Calculated properties

MoBr4 (g) + 2 CH3OH (g) = Mo (s) + 2 HCHO (g) + 4 HBr (g) was studied in RPBE//rev-vdW-DF2 (remark: this method missed its lab check, putting depositions too far uphill), where its ΔE_elec of reaction equals 3.21 eV, its thermodynamic driving force as ΔG of reaction at 200 °C, each gas at 1 bar equals 0.84 eV, its thermodynamic driving force as ΔG of reaction at 300 °C, each gas at 1 bar equals 0.47 eV and its thermodynamic driving force as ΔG of reaction at 400 °C, each gas at 1 bar equals 0.10 eV.